Computed values

| Formula | Symmetry | Functional | Mass per unit volume [g/cm³] | Energy above the convex hull of competing phases [meV per atom] | Electronic density of states at the Fermi level N(EF) [per eV per atom] |
|---|---|---|---|---|---|
| NaCa2Nb3N6 | C2/m, No. 12 | DFT (r2SCAN) | 5.38 | 13 | 0.33 |